Simulation summary

| formula | symmetry | system | theory | remark | E_vac − E_VBM [eV] |
|---|---|---|---|---|---|
| aragonite CaCO3 | Pnma | (001) surface, 11.9 Å film | r2SCAN | - | 5.28 |
| ordered Ga0.2Al0.8Sb (100) | I-4m2, #119 | d_slab = 4.4 Å | HSE06 | - | 5.51 |
| RuSe2 | C2/m | sheet, 2 layers | SG4 | - | 4.67 |
| In2AlP3 | Cmc21 | (010) surface, 10.5 Å film | r2SCAN | - | 5.29 |
| ZrS2I2 | P-1 | sheet, 3 layers | r2SCAN+D3(BJ) | - | 6.15 |
| NiO2 | - | sheet | optB88-vdW | - | 8.78 |
| ScTlGeCl6 | - | (11-20) slab, ca. 10 Å thick, in the ordered crystal's own setting, outermost Cl sites occupied by F | r2SCAN | - | 6.78 |
| CsScCdCl6 (11-20) | P312, #149 | d_slab = 10.0 Å | LDA | - | 7.39 |
| Si4CGe3 (100) | I-42m, #121 | d_slab = 13.1 Å | r2SCAN | - | 4.96 |
| Rb2AgNbS4 | - | (010) slab, roughly 14 Å in thickness, outermost S sites occupied by O | PBEsol | - | 4.44 |
| ZrBr2 | R-3 | (10-11) surface, 14.5 Å film | HSEsol+SOC | - | 5.02 |
| ordered SnTe0.25S1.75 | P3m1, #156 | freestanding sheet, 1 monolayer | HSE06+D3 | doubtful | 6.75 |